DFT (r2SCAN) predicts that V12AuAl3 (Pmmm) has an average QTAIM charge of V of 0.27 e, an average QTAIM charge of Au of -2.06 e and an average QTAIM charge of Al of -0.41 e.
DFT (r2SCAN) gives BiNaGeO<sub>4</sub> (Pnma, orthorhombic) an average QTAIM charge of Na of 0.88 e, an average QTAIM charge of Bi of 2.01 e, an average QTAIM charge of Ge of 2.38 e and an average QTAIM charge of O of -1.32 e.
DFT (r2SCAN) predicts that NaAcTe<sub>2</sub>O<sub>6</sub> (C2/c, monoclinic) has an average QTAIM charge of Na of 0.88 e, an average QTAIM charge of Ac of 2.41 e, an average QTAIM charge of Te of 2.26 e and an average QTAIM charge of O of -1.30 e.
DFT (r2SCAN) gives CoFeMnSb (F-43m, cubic) an average QTAIM charge of Mn of 0.56 e, an average QTAIM charge of Fe of -0.18 e, an average QTAIM charge of Co of -0.31 e and an average QTAIM charge of Sb of -0.07 e.
DFT (r2SCAN) predicts that Sr<sub>3</sub>AtO<sub>6</sub> (R-3, rhombohedral) has an average QTAIM charge of Sr of 1.62 e, an average QTAIM charge of At of 2.92 e and an average QTAIM charge of O of -1.30 e.
DFT (r2SCAN) predicts that InPd<sub>7</sub>Se<sub>2</sub> (I4/mmm, tetragonal) has an average QTAIM charge of Pd of -0.07 e, an average QTAIM charge of In of 0.86 e and an average QTAIM charge of Se of -0.18 e.
DFT (r2SCAN) gives Sr<sub>5</sub>BaO<sub>6</sub> (C2/m, monoclinic) an average QTAIM charge of Ba of 1.45 e, an average QTAIM charge of Sr of 1.54 e and an average QTAIM charge of O of -1.52 e.
r2SCAN+rVV10 predicts that BaCaCuTe3 (Cmcm) has an average QTAIM charge of Ba of 1.40 e, an average QTAIM charge of Ca of 1.44 e, an average QTAIM charge of Cu of 0.19 e and an average QTAIM charge of Te of -1.01 e.